## reduced-density amorphous InGaZnO4 (ρ = 5.53 g cm⁻³), O atom (bonded to 1 In and 2 Ga at 1.84 to 2.18 Å), pristine, quenched model 3
HSE06 on r²SCAN geometries results
remark: such values missed their lab check; a learned potential made the glass
¹⁷O quadrupolar coupling constant C_Q: 5.88 MHz

## amorphous oxide with a metal composition of In:Ga:Zn = 1:1:4, O atom (bonded to 1 In, 1 Ga and 2 Zn; 3.32 Å from the defect) at an O vacancy holding two H (charge +2; as one H on metal and a hydroxyl; the missing O was bonded to 1 In and 3 Zn; nearest metals Zn at 1.9 Å, Zn at 2.0 Å, Zn at 2.4 Å, In at 2.6 Å and Ga at 3.1 Å)
HSE06 on r²SCAN geometries results
remark: such values missed their lab check; a learned potential made the glass
¹⁷O quadrupolar coupling constant C_Q: -1.87 MHz